Simulation summary

rhombohedral ZrTiN2 (R-3m, No. 166) was studied in PET-OMAD-S (machine-learned potential), where its volume equals 11 Å³ per atom.
Within PET-OMat-S (machine-learned potential), cubic YHg (Pm-3m, No. 221) is found to have a bulk modulus of 63 GPa.